Computed values

Calculations on the (111) facet of Pd2P (space group Fm-3m) (d_slab = 9.8 Å) with r²SCAN yield an average nearest-neighbor distance of 2.421 angstrom, a slab thickness between the outermost nuclei of 7.752 angstrom and a shortest interatomic distance d_min of 2.396 angstrom.
Calculations on the (110) surface of YSc4 (space group I4/mmm) (9.3 Å film) with GGA-PBEsol yield a work function Φ of 2.87 eV.
With MACE-MPA-0 (machine-learned potential), we obtain for a neutral Pt-on-Ni antisite (Pt_Ni) (site 3 of 4) in Fe6CoPtNi4 (space group Cm) (36-atom simulation cell, with respect to the elemental phases) a formation enthalpy of -0.35 eV.
With GGA-PBEsol, we obtain for MgGeN2 (space group I-42d) a hole conductivity effective mass (directional harmonic mean) of 0.534 m_0, a G_VRH of 78.80 GPa, an E_VRH of 202.2 GPa, an elastic stiffness constant C11 of 243.9 GPa and an elastic stiffness constant C12 of 100.2 GPa.
Calculations on the (110) facet of Cs2RbFeF6 (space group Fm-3m) (d_slab = 9.7 Å) with HISS (remark: doubtful: it includes the strain energy of another functional's geometry) yield a surface energy of 0.31 J m-2.
With r²SCAN, we obtain for a neutral Ni-on-Pt antisite (Ni_Pt) (next to 7 Ni and 5 Pt) in Pt7Ni5 (space group P2/m) (Pt-rich case, periodic cell with 24 atoms) a formation enthalpy of 0.39 eV.
Experiment gives Mg2SiO4 (forsterite, Pnma) a band gap of 8.4 eV (single crystal). With RS-DDH, we obtain for Mg2SiO4 (space group Cmc21) a calculated maximum bandgap in the neighbourhood of the Fermi energy of 8.274 eV and a calculated HOMO-LUMO gap of 8.274 eV.
Calculations on the (11-20) facet of YScSb2 (space group P-3m1) (d_slab = 12.6 Å) with HSE yield a work function Φ of 4.15 eV.
Calculations on the (010) surface of NbRh (space group P21/m) (9.1 Å film) with HSE yield a work function Φ of 4.49 eV.
Calculations on the (110) facet of Sc3Ru2Co (space group P4/mmm) (d_slab = 8.9 Å) with r²SCAN+rVV10 yield a work function Φ of 4.13 eV.
Calculations on Ge incorporated on the Si sublattice (Ge_Si) (site 5 of 5) in ordered Sn0.5Si2.5N4 (space group Pm) (1 out of 10) with evGW0@PBEsol yield a calculated maximum bandgap in the neighbourhood of the Fermi energy of 4.840 eV and a calculated HOMO-LUMO gap of 4.840 eV.
Calculations on V2Pd2C (space group R-3m) with PET-MAD-S 1.6 (machine-learned potential) yield an elastic stiffness constant C44 of 59.39 GPa, a polycrystalline Poisson's ratio ν (Hill average) of 0.325, a longitudinal sound velocity vl (polycrystalline) of 5.672 km/s, a shear sound speed (polycrystalline) of 2.887 km/s and a Debye characteristic temperature from elastic data of 416.2 K.
Calculations on a slab model of the (11-20) surface of PdSe2 (thickness ~8 Å, Mo replacing the outermost Pd atoms) with HSE yield an average DOS within approximately ±0.2 eV of the Fermi level of 0.440 states/eV per atom.
Calculations on the (100) facet of Mg2Sn2GeO8 (space group C2/m) (d_slab = 5.0 Å) with r²SCAN+rVV10 yield an ionization potential of 7.41 eV.
With HSE, we obtain for the (010) facet of LaYCo2 (space group Amm2) (d_slab = 10.0 Å) an average DOS within approximately ±0.2 eV of the Fermi level of 0.420 states/eV per atom.
Calculations on the (110) facet of NbCuAl (space group I4mm) (d_slab = 8.1 Å) with r²SCAN yield a work function Φ of 4.32 eV.